According to rev-vdW-DF2, Al(N(CH3)2)3 adsorbed on Al/Ni-terminated NiAl(110) (remark: this method missed its lab check on binding energies) has an adsorption free energy in the harmonic approximation at 200 °C and 10 Pa of -1.04 eV, an adsorption free energy in the harmonic approximation at 300 °C and 10 Pa of -0.73 eV and an adsorption free energy in the harmonic approximation at 400 °C and 10 Pa of -0.42 eV.